Calculated properties

At the PBEsol level, h-PRuZr ((112̄0) plane strained biaxially by +1%) shows an atomic volume of 15.1 Å³ per atom.